DFT results

hybrid DFT (HSE06) predicts that magnesium mercury sulfide (Mg₂Hg₅S₇) in R3m, #160 has an a of 4.143 angstrom, a cell length c of 70.64 angstrom, a mass density of 6.053 g/cm3, an average nearest-neighbor distance ⟨dNN⟩ of 2.516 angstrom, a shortest Mg–neighbor distance in the first coordination shell of 2.453 angstrom and a maximum distance from Mg to its first-shell neighbors of 2.490 angstrom.
DFT (r2SCAN) gives L21 Co₂MnGe (2.5 GPa) an a of 5.663 angstrom, a mass density of 8.974 g/cm3, an average nearest-neighbor distance ⟨dNN⟩ of 2.452 angstrom, a shortest Ge–neighbor distance in the first coordination shell of 2.452 angstrom, a maximum distance from Ge to its first-shell neighbors of 2.452 angstrom and a ΔV/V of -1.141 %. In the lab, Co2MnGe (Heusler, Fm-3m) at ambient pressure shows a = 5.749 Å.